| Compound | Symmetry | Functional | Remark | Magnetic moment per atom [Bohr magnetons per atom] |
|---|---|---|---|---|
| DyCoSi | Pnma | r2SCAN meta-GGA | 4f moments left out | 0.00 |
| Be6Te4I3Br | I-42d | r²SCAN+rVV10 | - | 0.00 |